the reaction BF* → B* + F* on Ir(100) / rev-vdW-DF2 / boron-fluorine distance in the activated complex (bond being broken) 2.10 Å / TS imaginary mode frequency with a frozen slab (absolute value) 220 cm-1 / Bader charge on the adsorbate in the transition state (net) -0.22 e / change in forward activation energy on including zero-point energy -0.03 eV